{"compound": "indium gallium zinc oxide", "space_group": "No. 10", "system": "Au-on-Ga substitution, with its cations ordered, in its lowest form at each charge", "method": "HSE", "remark": "the supercell may bias an open shell's anisotropy; not checked against measurements", "lowest principal value of the elastic dipole (positive if it expands the crystal) (charge +1, Fermi level at the valence band top) [eV]": 6.0, "middle principal value of the elastic dipole (positive if it expands the crystal) (charge +1, Fermi level at the valence band top) [eV]": 11.0, "highest principal value of the elastic dipole (positive if it expands the crystal) (charge +1, Fermi level at the valence band top) [eV]": 13.3}
{"compound": "MoO2Cl2 adsorbed on amorphous HfO2 with 6.7 OH per nm²", "system": "coverage 0.84 per nm², intact", "method": "r²SCAN+rVV10", "remark": "not checked against measurements; one small patch, and a learned potential made the glass", "adsorption energy (negative if bound) [eV]": -1.93}
{"compound": "hydroxyl-terminated wurtzite ZnO(0001) with bridging OH at a surface density of 5.6 nm⁻²", "system": "surface O atom (bonded to H and 2 Zn; donating an H bond to O; 0.2 Å above the adsorbate-free surface's top heavy atom; one of 2 alike) beside the adsorbed product of the step OH* + MeSO3H → O3SMe* + H2O, coverage 0.92 per nm²", "method": "HSE06 ΔSCF on r²SCAN+rVV10 geometries", "remark": "its lab check passed, but had no case like this; the slab has an unscreened polarization field; the slab's own field lowers the top's lines by roughly 0.2 eV against the substrate's; the product may have lower forms", "core-level O 1s binding energy (from the vacuum level of the adsorbate-free surface, calibrated to one measured line) [eV]": 533.76, "core-level O 1s binding-energy shift (relative to the substrate's own line) [eV]": 0.65}
{"compound": "copper cluster (n = 3) on a bare ZrN(100) substrate", "system": "lowest form found, unreacted with the surface", "method": "r²SCAN+rVV10", "remark": "this method missed its lab check", "binding energy per atom against isolated adatoms (positive if bound) [eV]": 0.48, "energy to detach one atom as an isolated adatom [eV]": 0.71, "energy per atom relative to the bulk metal [eV]": 1.17, "binding energy per atom against free atoms (positive if bound) [eV]": 2.96}
{"compound": "reaction of the OH⁻ anion with Sc(OH)2(H2O)–NHSc(OH)2(H2O) (model compound for ScN) that cleaves the Sc–N linkage in water", "system": "3 further explicit waters, etchant at 1 mol/L, hydrolysis", "method": "ωB97M-V/SMD//B3LYP-D4", "remark": "this method missed its lab check; the metal has fewer neighbors than in many solids, so may react far more easily than its film; the metal may hold too few waters; ωB97M-V's barriers on metals are below measured ones; forms with a further bridge, which can be much lower, were left out", "Gibbs energy barrier at 25 °C (largest rise from the reactants or any minimum reached first) [kJ/mol]": 44.0, "log10 of the Eyring rate per bond in s⁻¹ (25 °C, 1 mol/L of etchant)": 5.1}
{"compound": "the reaction Mo((CH3)3CN)2(C2H5)Cl* → Mo((CH3)3CN)2Cl* + C2H5* on Mo(110)", "method": "harmonic transition-state theory on rev-vdW-DF2", "remark": "this method missed its lab check on barriers; an earlier saddle may be higher", "log10 of the backward rate constant in s⁻¹ (300 °C, per site at unit coverages)": 6.9}
{"compound": "amorphous Si3N4 with 4.3 NH2 and 4.3 NH per nm²", "system": "MoCl5 adsorbed on a full inhibitor layer of 1,2,4-triazole (bound by triazole + NH2* → C2H2N3* + NH3; 3.4 per nm²), 1.16 nm² cell", "method": "transition-state theory on HSE06-D3(BJ)//r²SCAN+rVV10", "remark": "not checked against measurements; one patch of a glass that a learned potential made; the slab has a lower form; with estimated vibrations", "Arrhenius activation energy of molecular desorption (400 °C) [eV]": 1.51, "log10 of the rate constant of molecular desorption in s⁻¹ (250 °C)": 4.5, "log10 of the rate constant of molecular desorption in s⁻¹ (400 °C)": 7.8, "log10 of the rate constant of molecular desorption in s⁻¹ (550 °C)": 9.8}
{"compound": "Ru(cymene)(tmm) adsorbed on Ru(0001)", "system": "cymene: p-cymene, tmm: trimethylenemethane", "method": "rev-vdW-DF2", "zero-point energy change on adsorption [eV]": -0.13, "net Bader charge on the adsorbate [e]": -0.06, "work function change on adsorption (one adsorbate per 1.59 nm²) [eV]": -1.17, "highest harmonic wavenumber of the adsorbate [cm-1]": 3120}